Simulation summary

According to r2SCAN+rVV10, the band of the antisymmetric Ti-O stretch of O bonded to three Ti (16 modes per cell) on TiN(111):O (full layer at next-N sites) with H on 1 in 3 O (0.9 nm² cell) (remark: an idealized termination) has a mean length of the stretching bonds of 1.970 Å and a Cartesian force constant between the bond's two atoms (along the bond) of 4.7 eV/Å².

According to r2SCAN+rVV10, the band of the bend of CH bonded to two C and Ru (mixed with the C-C stretch of CH bonded to two C and Ru; the 4th highest in wavenumber of 7 such; one mode per cell) at the reacting site after the step RuCp2 → C10H9Ru* + H* (RuCp2 dissociates at a C-H bond of a ring) on p(2×2)-O on Ir(111) at a quarter monolayer in fcc hollows (1.0 nm² cell) (remark: the product may have lower forms) has a share of the named motion in the band of 51 %.

At the DD-RSH-CAM level, C replacing O in tetragonal GeO2 shows a distance from the C atom to its nearest neighbour, O (charge +6) of 1.24 Å, a displacement of the C atom from the lattice site (charge +6) of 1.69 Å, a distance from the C atom to its nearest neighbour, O (charge +4) of 1.39 Å, a displacement of the C atom from the lattice site (charge +4) of 1.86 Å, a distance from the C atom to its nearest neighbour, O (charge +2) of 1.46 Å and a displacement of the C atom from the lattice site (charge +2) of 1.33 Å.

According to r2SCAN+rVV10, Ru_3 cluster on the clean m-WO3(001) surface (lowest heaped or upright form) (remark: an atom lies within the surface) has a shortest Ru-Ru distance within the cluster of 2.33 Å, a shortest distance to a surface O atom of 2.00 Å, a net Bader charge on the cluster of 1.58 e, a net Hirshfeld spin moment on the cluster of 5.7 μB and an adhesion energy against the free cluster frozen in this shape (positive if bound) of 5.06 eV.

At the TASK on r2SCAN geometries level, Te-doped GaP (F-43m, 6.25% of P sites substituted, 1.5×10²¹ cm⁻³) (periodic array of neutral dopants, at the undoped r2SCAN lattice, no spin-orbit coupling) (remark: not checked against measurements) shows a shift on doping of the lowest level into which the conduction band edge splits of -0.204 eV, a spectral weight of the lowest level into which the conduction band edge splits of 81 %, a shift on doping of the second-lowest level into which the conduction band edge splits of 0.173 eV and a spectral weight of the second-lowest level into which the conduction band edge splits of 11 %.

According to rev-vdW-DF2//r2SCAN+rVV10, the etch step *TaF3 + *F → TaF4(g) (the Ta is an adatom, and takes F from the terrace) on Ta(110) with 7.3×10¹⁴ F/cm² on its terrace (1.23 nm² cell) (remark: not checked against measurements; the open-shell product is less sure) has a desorption energy of the gaseous product of 2.43 eV and a desorption energy of the gaseous product (from its lowest adsorbed form found) of 3.16 eV.

At the r2SCAN+rVV10//rev-vdW-DF2 level, the reaction Ru(cod)(CO)3* → Ru(cod)(CO)2* + CO* on Ru(0001) precovered with 7.5 NH per nm² (1.59 nm² cell, cod: 1,5-cyclooctadiene) (remark: the same calculation in rev-vdW-DF2 missed its lab check on clean surfaces' barriers; the layer has a lower arrangement that the search missed; the clean surface's value is doubtful) shows an energy of the transition state less that on the clean surface, both relative to the gas of 0.94 eV.

According to DFT-r2SCAN, an O atom (bonded to 2 In and 2 Ga; 2.67 Å from the defect) at an O vacancy (charge 0; the missing O was bonded to 2 In and 1 Ga; nearest metals Ga at 1.6 Å, In at 2.0 Å, In at 2.6 Å, In at 3.1 Å and In at 3.4 Å) in amorphous In-Ga-O with In:Ga = 2:1 (remark: such values missed their lab check; a learned potential made the glass; the sign means little, as η is near 1) has a quadrupole coupling C_Q of ¹⁷O of 2.08 MHz and a field-gradient asymmetry η of 0.94.